Simulation summary

When the reaction HfCp2Me2 → Hf(C5H5)2Me* + Me* (HfCp2Me2 = bis(cyclopentadienyl)dimethylhafnium) at a full inhibitor layer of acetylacetone (enol) (bound by Hacac → C5H7O2* + ½ H2; 2.7 per nm²), less one molecule per cell, on clean W(110) surface (A = 1.48 nm², P = 10 Pa) is calculated with transition-state theory on optB88-vdW//r2SCAN+rVV10 (remark: not checked against measurements; no saddle was found; the product can fall back, so it assumes a further step that takes 1 s; the products lie above the transition state; with estimated vibrations), the log₁₀ of the net reaction rate per surface site (s⁻¹) at 150 °C, side reactions ignored is -9.8, the log₁₀ of the net reaction rate per surface site (s⁻¹) at 250 °C, side reactions ignored is -8.1 and the log₁₀ of the net reaction rate per surface site (s⁻¹) at 350 °C, side reactions ignored is -9.1. When NH₃(ads) on Ru(10-11) is calculated with r2SCAN+rVV10//rev-vdW-DF2 (remark: the same calculation in rev-vdW-DF2 missed its lab check), the energy of adsorption (negative = exothermic) is -1.32 eV. When a ferroelectric Pca2_1 Hf₀.₅Zr₀.₅O₂(111) film sandwiched between Ru(0001) electrodes under short-circuit conditions (6 cation planes thick, ordered alloy, hcp Ru strained to fit the film, abrupt single-domain model, polarization counted from cubic fluorite, with 1/2 O added and 1/2 H added for each outermost cation at its top interface, polarized toward the top interface) is calculated with TASK on r2SCAN+rVV10 geometries (remark: not checked against measurements; the film became distorted at an interface), the change in electron barrier height at the top interface relative to the stoichiometric interface is 0.68 eV. We ran r2SCAN ΔSCF on r2SCAN+rVV10 geometries on a C atom (in C4H10AlO; bonded to 3 H and Al) of reacted AlMe2(OiPr) (split into C4H10AlO (on Si) and CH3 (on Si)) on bare Si(100) in the p(2×2) buckled-dimer reconstruction (areal coverage of 0.85 per square nanometer) (remark: its lab check passed, but had no case like this; other products may be lower) and found that its BE(C 1s) relative to E_vac of the surface prior to adsorption (single-line experimental calibration) is 289.02 eV. We ran ωB97M-V//ωB97X-D3(BJ) on the gas-phase dissociative electron attachment e⁻ + AlCl2(hfac) → AlCl(hfac)⁻ + Cl (hfac: hexafluoroacetylacetonato) (remark: not checked against measurements; a ground state's spin is unsure) and found that its minimum energy thermochemically required for the reaction at 0 K is 2.80 eV. We ran PBEsol on a cluster of 4 W atoms on the clean Ta termination of θ-TaN(0001) (unreacted with the surface) (remark: the same calculation in r2SCAN+rVV10 missed its lab check) and found that its energy of the heaped or upright form less the flat-lying form is 1.70 eV. We ran CCSD(T)//ωB97X-D3(BJ) on gas-phase negative ion formation via e⁻ + BFI₂ → BFI⁻ + I (remark: not checked against measurements) and found that its minimum energy thermochemically required for the reaction at 0 K is 1.26 eV. We ran HISS on a Mg_Si center in alpha-quartz SiO₂ (spin state with total moment 0 μB for defect charge 0 and 1 μB for defect charge -1) (remark: it has rearranged away from the named sites; a lower electronic state was found; one vibration describes it poorly; such barriers missed their lab check, and real ones can be far lower) and found that its classical thermal barrier for electron capture from the 1D configuration-coordinate model, starting charge state 0 is 0.00 eV, its Marcus activation energy for electron capture by the defect in charge state 0 is 0.11 eV, its classical hole capture barrier at charge -1 from the configuration coordinate diagram is 0.21 eV and its Marcus hole-capture barrier, q = -1 is 0.21 eV. We ran RPBE on rescaled rev-vdW-DF2 geometries on a single Rh-for-Mo substitution 1.1 Å under the terminating Si plane of tetragonal MoSi₂(112) (remark: the same calculation in rev-vdW-DF2 missed its lab check on pure metals) and found that its substitution energy of Rh for Mo relative to bulk Rh and bulk Mo is -0.24 eV and its segregation energy relative to the equivalent site 5.0 Å below the surface (negative if this site is favored) is -0.69 eV. We ran ωB97X-D3(BJ) on gaseous Mo(C2H4)(CO)4 (name: tetracarbonyl(ethylene)molybdenum) and found that its minimum center–ligand bond length r(Mo–C) is 1.926 angstrom, its longest center-to-ligand Mo–C distance is 2.332 angstrom, its smallest C–Mo–C valence angle is 85 deg, its largest C–Mo–C bond angle is 169 deg, its smallest C-Mo-C2H4 angle is 95 degrees and its largest C-Mo-C2H4 angle is 166 degrees. When the gas-phase dissociation GaBr3(NHMe2) → GaBr2(NHMe2) + Br is calculated with r2SCAN-D4//ωB97X-D3(BJ) (remark: not checked against measurements), the BDE at 0 K is 3.83 eV. We ran PBEsol + Boltzmann transport with a constant relaxation time on delta-Ni₂Al₃ (crystal structure from r2SCAN) (remark: the same calculation in r2SCAN missed its lab check on Hall coefficients for a constant mean free path) and found that its ordinary R_H at 295 K (H ∥ a, low-field limit, negative if electron-like) is 2.70 ×10⁻¹⁰ m³/C, its ordinary weak-field Hall coefficient at 295 K with the field along the c axis (negative for electron-like carriers) is 3.67 ×10⁻¹⁰ m³/C and its 295 K ordinary Hall coeff. (low field, avg. over directions, − for electrons, + for holes) is 3.02 ×10⁻¹⁰ m³/C. When an O atom (neighbours Ga at 1.87 Å (which has 4 O), Zn at 1.89 Å (4 O), Zn at 1.96 Å (3 O); 2.84 Å from the defect) at an O vacancy (charge +1; the missing O was bonded to 1 In and 2 Zn; nearest metals Zn at 1.8 Å, In at 1.9 Å, Zn at 1.9 Å, Zn at 2.9 Å and In at 3.0 Å) in amorphous InGaZnO_x (In/Ga/Zn molar ratio 1/1/4) is calculated with r2SCAN (remark: a learned potential made the glass; this form is never the stable one in HSE06), the s-projected atomic spin population (PAW sphere) is 0.003 electrons and the p contribution to the atom's net spin in its projector augmented-wave (PAW) sphere is 0.062 electrons. We ran RPBE on rescaled r2SCAN geometries on an unsupported Ø 1.33 nm nanowire with [110] axial orientation, made of Ta [Im-3m] (temperature 300 K, axial current flow, 36 atoms in the 1D unit cell) (remark: not checked against measurements; functionals differ widely on its moments; the k-mesh may miscount a channel) and found that its ballistic Landauer conductance is 10.5 G₀, its specific ballistic conductance G_b/A is 0.574 ×10¹⁵ S/m², its ballistic conductance per area normalized to the bulk value is 0.341, its ratio of electrical conductivity to that of the bulk for a common constant relaxation time is 0.124 and its percentage of ballistic conductance carried by majority-spin electrons is 49 %. We ran r2SCAN+rVV10 on rescaled rev-vdW-DF2 geometries on B migration toward the Al-terminated (110) face of Al₃Ta from below (1.4 B/nm², subsurface (≤ 2.15 Å deep) → surface, most stable site of each) (remark: not checked against measurements; a lower route may have been missed; the saddle leads to a state with a displaced host atom) and found that its overall activation energy (no ZPE) is 1.32 eV. When the reaction (Cp)* + O* → cyclo[CCHCHCHCH]* + OH* on Mo(110) is calculated with harmonic transition-state theory on rev-vdW-DF2 (remark: this method missed its lab check on barriers), the log10 k_fwd (s⁻¹ per site, unit coverages) at 200 °C is -2.2, the log10 k_fwd (s⁻¹ per site, unit coverages) at 300 °C is 0.4, the log10 k_fwd (s⁻¹ per site, unit coverages) at 400 °C is 2.3 and the log10 of the reverse rate constant in s⁻¹ at 300 °C, per site at unit coverages is 7.5.